At the r2SCAN+SOC level, the B_C defect in V4AlC2 (Cmcm) (1/12 substitution) shows an average DOS within approximately ±0.4 eV of the Fermi level of 0.586 states/eV per atom.

At the DFT (PBEsol) level, the (100) surface of TbIr2Ge2 (P4/nmm) (8.3 Å film) shows a magnetic moment per atom of 1.18 μB/atom.

According to r2SCAN+D4, a 2D slab of copper peroxide (R-3m) (2-layer-thick film) has a work function of 7.86 eV.

At the DFT (PBEsol) level, the V_P^0 defect (site 2 of 4) in Ta3NbP4 (Pmm2) (32-site supercell) shows an average DOS within approximately ±0.4 eV of the Fermi level of 0.302 states/eV per atom.

According to TM, the Pd_Sb^0 defect (4-fold site) in Ca2Pd4AgSb3 (P-4m2) (30-atom simulation cell, with respect to the elemental phases) (remark: doubtful: it includes the strain energy of another functional's geometry) has a formation energy E_f of 1.80 eV.

At the HSE06 hybrid DFT level, the (100) face of orthorhombic indium tungstate (13.5 Å thick film) shows a theoretical smallest valence-to-conduction band gap at the same k-point of 5.595 eV.

At the r2SCAN meta-GGA level, SrAg2GaGe (I4mm) shows an average DOS within approximately ±0.2 eV of the Fermi level of 0.370 states/eV per atom.

According to HSE06 hybrid DFT, the (101) face of manganese aluminum (P4/mmm) (6.4 Å thick film) (remark: doubtful: it includes the strain energy of another functional's geometry) has a surface energy per unit area of 1.17 J/m^2.

At the PET-OMat-S (machine-learned potential) level, the (001) face of Ta4NbC4 (I4/m) (6.7 Å thick film) shows a surface energy per unit area of 1.69 J/m^2.

According to r2SCAN meta-GGA, Ta3V3Rh2 (R32) (remark: doubtful: the average over energy may be far from the value at the Fermi level itself, and can even change the other way) has an average DOS within approximately ±0.4 eV of the Fermi level of 0.798 states/eV per atom.

At the HSE06 hybrid DFT level, LaPd3Ge (Imma) shows a theoretical band gap of 0.00 eV.

According to DFT (PBEsol), the (100) face of Ti2Co2Cu (P4/mbm) (13.3 Å thick film) has an average DOS within approximately ±0.2 eV of the Fermi level of 0.901 states/eV per atom.

According to r2SCAN meta-GGA, the Pd_Sn^0 defect in CaPd2Sn (Pmmn) (32-site supercell) has a mean radial displacement of the defect's first coordination shell (positive outward) of -0.046 angstrom and a max. displacement of host atoms of 0.171 angstrom.

At the DFT-LDA level, the (110) face of Ti2TaNb8 (C2/m) (8.6 Å thick film) shows a theoretical band gap of 0.00 eV.

According to HSE06 hybrid DFT, the F_O defect (next to 1 Ti) in Ba3ZrTi2O9 (Amm2) (1/18 substitution) (remark: doubtful) has a total spin moment per cell of 0.500 μB and a largest single-site spin moment (m_max) of 0.098 μB.

At the DFT (PBEsol) level, magnesium germanium nitride (I-42d) shows an enthalpy of formation of -0.68 eV/atom.

According to DFT (PBEsol), a neutral Fe vacancy in Fe2Al3 (I4/mmm) (25-atom cell) has an average DOS within approximately ±0.4 eV of the Fermi level of 0.896 states/eV per atom, a total spin moment per cell of 0.001 μB and a largest single-site spin moment (m_max) of 0.000 μB.

According to r2SCAN meta-GGA, the Va_V^0 defect in TiVO4 (Pmc2_1) (24-site supercell) has a mean radial displacement of the defect's first coordination shell (positive outward) of 0.347 angstrom and a max. displacement of host atoms of 0.791 angstrom.

At the DFT (PBEsol) level, the Pb_Au defect in L12 AuCu3 (Pm-3m) (1/8 substitution) shows an average DOS within approximately ±0.4 eV of the Fermi level of 0.290 states/eV per atom.

At the BEEF-vdW level, TiCu2 (P6_3/mmc) shows an average DOS within approximately ±0.4 eV of the Fermi level of 0.944 states/eV per atom, a spin polarization near the Fermi level of 26.16 % and a largest single-site spin moment (m_max) of 1.048 μB.

At the rev-vdW-DF2 level, TiNb3 (Fm-3m) shows an average DOS within approximately ±0.4 eV of the Fermi level of 1.653 states/eV per atom.

At the r2SCAN+rVV10 level, the Zr_Nb defect (site 6 of 6) in Nb14PtSn (Cmmm) (x_Zr = 3.57%) shows an average DOS within approximately ±0.4 eV of the Fermi level of 0.965 states/eV per atom.

At the r2SCAN meta-GGA level, the (001) face of MgCd4O5 (I4/m) (4.6 Å thick film) shows a surface energy per unit area of 0.78 J/m^2.

According to r2SCAN+rVV10, the (100) face of IrNiSi (P4/nmm) (12.2 Å thick film) (remark: doubtful: it includes the strain energy of another functional's geometry) has a surface energy per unit area of 2.55 J/m^2.